Computed values

crystal & case & functional & remark & shortest bond from adsorbate Zr to surface Ti [angstrom] \\
\hline
TDMAZ adsorbed on the bare Ti(0001) surface & associative (non-dissociative) adsorption at 0.84 nm⁻² & vdW-DF2 & may include a change of the slab's magnetic state; at best metastable, as a reacted form is lower in r2SCAN+rVV10 & 3.01 \\